Computed values

| formula | symmetry | case | functional | remark | result |
|---|---|---|---|---|---|
| ruthenium aluminide | No. 221 | vacancy-mediated migration of Cu, replacing aluminum, with an aluminum-site vacancy as its partner | optB86b-vdW on r²SCAN geometries | the same calculation in r2SCAN missed its lab check; a structure wasn't relaxed in its final electronic state; an upper bound; the vacancy wasn't relaxed in its final electronic state | activation energy of diffusion at a fixed vacancy concentration 2.89 eV |
| cation-codoped polar orthorhombic HfO2 containing Sc (12.5% of cation sites) and Nb (12.5% of cation sites) | - | zero external stress, single Hf24Sc4Nb4O64 SQS cell, concerted ferroelectric switching via tetragonal geometry | PBEsol | the same calculation in r2SCAN+rVV10 missed its lab check; real films switch at far lower fields | homogeneous-switching coercive field from the path's steepest slope, forward 14.7 MV/cm; intrinsic coercive field for backward switching, from the steepest slope of the energy path 15.9 MV/cm |
| cleavage of the HfF3–F bond in gas-phase HfF4 | - | - | ωB97M-V//ωB97X-D3(BJ) | not checked against measurements | D_0 6.94 eV |
| single gas-phase pair of neutral Be and F atoms | - | state: lowest found, energy reference: free atoms | scalar-relativistic CCSD(T) | not checked against measurements | interaction energy ΔE_int at 0.6 Å 70.33 eV; interaction energy ΔE_int at 0.7 Å 36.32 eV; interaction energy ΔE_int at 0.8 Å 16.66 eV; interaction energy ΔE_int at 0.9 Å 5.629 eV; interaction energy ΔE_int at 1 Å -0.414 eV; interaction energy ΔE_int at 1.1 Å -3.590 eV |
| a free-standing (101) film of 8 cation layers cut from polar orthorhombic (Pca21) Hf0.5Zr0.5O2 | - | polar axis c, Hf and Zr in alternate planes, 1×2 cell, with 3 × (OH⁻ added on the positive face and H⁺ added on the negative face) per 74 Å² cell | r²SCAN+rVV10 | not checked against measurements; sensitive to the arrangement of H; the k-mesh can miss a band edge | bulk-based EA of the positively polarized surface 1.94 eV; EA (bulk band edge, negative polar face) 0.93 eV |
| second transition state in the aqueous oxidation of the Si-Ge bond of SiH(GeH3)(OH)-GeH3 (a cluster model of SiGe) by peracetic acid | - | 3 further explicit waters, etchant at 1 mol/L, multistep oxidation; at this point: 2 H transfers | ωB97M-V/SMD//B3LYP-D4 | - | Wiberg bond order between the central Si and the leaving Ge 0.93; IAO net charge q(Si) of the central atom 0.81 e; partial charge on the leaving germanium from intrinsic atomic orbital analysis 0.16 e |
| ionizing electron–PtCl(CO)2 collision producing PtCl(CO) + CO⁺ + 2e in the gas phase | - | - | r²SCAN-D4//ωB97X-D3(BJ) | not checked against measurements | minimum energy thermochemically required for the reaction at 0 K 15.26 eV |
| aqueous cleavage of the Si-F bond of Si(OSiH3)3-F (a cluster model of fluorinated SiO2) by acid hydrolysis with H3O⁺ | - | with 3 extra explicit water molecules and 1 M etchant, via an associative route | B3LYP-D4/C-PCM | this method missed its lab check; probably too high, as the hydronium must stay beside the bond | rise in G at 25 °C evaluated between the same two points as the ωB97M-V barrier 111.8 kJ/mol |
| cation-codoped polar orthorhombic ZrO2 containing In (6.25% of cation sites) and Ta (6.25% of cation sites) | - | zero stress, one Zr28In2Ta2O64 special quasirandom structure (SQS) | r²SCAN+rVV10 | - | ECN(O) 3.4; average length of bonds to O 2.138 angstrom |
| elementary step CH3CH2OH* + Cl* → CH3CH2O* + HCl* on Ir(111) | - | - | harmonic transition-state theory on r²SCAN+rVV10//rev-vdW-DF2 | the same calculation in rev-vdW-DF2 missed its lab check on barriers | log10 of the forward rate constant in s⁻¹ at 200 °C, per site at unit coverages -0.9; log10 of the forward rate constant in s⁻¹ at 300 °C, per site at unit coverages 1.7; log10 of the forward rate constant in s⁻¹ at 400 °C, per site at unit coverages 3.6; log10 of the reverse rate constant in s⁻¹ at 300 °C, per site at unit coverages 11.6 |
| amorphous InGaO_x (In/Ga = 1/1) | - | O atom (bonded to 3 Ga; 2.81 Å from the defect) at an O vacancy holding two H (charge 0; as two H on metals; the missing O was bonded to 1 In and 2 Ga; nearest metals Ga at 1.8 Å, In at 2.1 Å, Ga at 2.9 Å, Ga at 3.0 Å and Ga at 3.3 Å) | LAK on r²SCAN geometries | such values missed their lab check; a learned potential made the glass; includes a lasting rearrangement of the glass | ¹⁷O quadrupolar coupling constant C_Q 5.72 MHz |
| β-silicon carbide | - | Ge(C) defect, optimal growth conditions for doping, Ge at 0 eV and C at -0.59 eV on a chemical-potential scale where the pure elements are 0 | r²SCAN with HSE06 band edges | not converged with the cell's size; not checked against measurements | formation energy (charge +1, Fermi level at VBM) 3.40 eV; formation energy (charge 0, Fermi level at VBM) 4.06 eV; defect formation energy E^f for a mid-gap Fermi level 4.06 eV |
| NaPb3 | Pm-3m | r2SCAN structure | PBEsol + Boltzmann transport with a constant mean free path | the same calculation in r2SCAN missed its lab check | weak-field ordinary Hall coefficient at 295 K -0.837 ×10⁻¹⁰ m³/C |
| a-HfO2 slab with 6.7 surface OH per nm² | - | reaction Hf(NMe2)4 → HfC8H24N4(H)* (in which the surface's O-H bond parts, with what it took from the surface in brackets; Hf(NMe2)4 = tetrakis(dimethylamido)hafnium) at a full inhibitor layer of hexanethiol (bound by HexSH + OH* → C6H13S* + H2O; 4.2 per nm²), at a gas pressure of 10 Pa, in a 1.19 nm² simulation cell | transition-state theory on HSE06-D3(BJ)//r²SCAN+rVV10 | not checked against measurements; one patch of a glass that a learned potential made; with estimated vibrations | Arrhenius activation energy E_a with the adsorbed state as initial state, T = 250 °C 1.81 eV; log10 of the rate constant from the adsorbed state in s⁻¹ at 250 °C -10.2; log10 of forward reaction events per site per second at 250 °C, disregarding the reverse reaction -19.3 |
| vitreous MgSiO3 | - | reaction Si-O + HF → Si-F + H-O of one molecule with one Si-O bond, for one 1.59 Å Si–O bond chosen for a low-energy transition state, attacked Si bonded to 4 O, leaving O bonded to 1 Si and 2 Mg at 90° and 135° to that bond | r²SCAN on r²SCAN+rVV10 geometries | not checked against measurements; a learned potential made the glass; other bonds change too; the search is unsure in glasses with a metal; counted from a lower form of the glass | ΔE(free molecule + empty glass → pre-reaction complex) -0.94 eV |
| alpha-aluminium oxide | No. 167 | H(i)-Ga(Al) associate, defect charge -1, C3 point symmetry | RPBE at r²SCAN's lattice | - | length of the defect's H-Ga bond 1.587 angstrom |